Computed values

crystal, symmetry, theory, K 3p orbital occupancy per atom, band center ε_3p − E_VBM of occupied K states [eV], Mn 3d orbital occupancy per atom, band center ε_3d − E_VBM of occupied Mn states [eV], Pu 6d orbital occupancy per atom, Pu 5f orbital occupancy per atom
KMnPuBr6, "P-31c, #163", r²SCAN+U, 6.0, -12.74, 5.2, -3.47, 1.8, 5.2